{"formula": "Mg5TeSe4", "sg": "I-4m2", "xc": "r2SCAN+rVV10", "formation energy [eV/atom]": -1.35}
{"formula": "Y4Ni3Ir", "sg": "Pmm2", "xc": "DFT (r2SCAN)", "formation energy [eV/atom]": -0.51}
{"formula": "Ag₂HgSiTeS₃", "sg": "Cm", "xc": "DFT (r2SCAN)", "formation energy [eV/atom]": -0.34}
{"formula": "BaZr₂O₅", "sg": "Pnma", "xc": "r2SCANh", "formation energy [eV/atom]": -3.59}
{"formula": "Sr3BiN", "sg": "Pm-3m", "xc": "r2SCAN+rVV10", "formation energy [eV/atom]": -1.11}
{"formula": "AgZnInTe₃", "sg": "Cc", "xc": "r2SCAN+rVV10", "formation energy [eV/atom]": -0.38}
{"formula": "BaNi₃V₂O₈(OH)₂", "sg": "R3̄m", "xc": "r2SCAN+U", "formation energy [eV/atom]": -2.01}
{"formula": "Zn₂SiSe₄", "sg": "I4̄2m", "xc": "DFT (r2SCAN)", "formation energy [eV/atom]": -0.70}
{"formula": "CsErZnTe₃", "sg": "Cmcm", "xc": "HSEsol", "formation energy [eV/atom]": -1.28}
{"formula": "K2Sn2O3", "sg": "I213", "xc": "HSEsol", "formation energy [eV/atom]": -1.48}
{"formula": "pyrite-type GeO₂", "xc": "DFT (r2SCAN)", "formation energy [eV/atom]": -1.58, "lab value": "GeO2 (amorphous): formation enthalpy -128.3 kcal/mol, or -1.855 eV/atom (298 K, glass)"}
{"formula": "Sc₄Cr₂O₉", "sg": "P3̄c1", "xc": "DFT (r2SCAN)", "formation energy [eV/atom]": -3.33}
{"formula": "Ni₅SnAs₂", "sg": "Immm", "xc": "r2SCAN+rVV10", "formation energy [eV/atom]": -0.24}
{"formula": "ZnSe₂", "sg": "P4̄2₁m", "xc": "DFT (r2SCAN)", "formation energy [eV/atom]": -0.47}
{"formula": "Al₄SnO₈", "sg": "C2/m", "xc": "hybrid DFT (HSE06)", "formation energy [eV/atom]": -2.78}
{"formula": "CdZn₂S₃", "sg": "Cc", "xc": "hybrid DFT (HSE06)", "formation energy [eV/atom]": -0.90}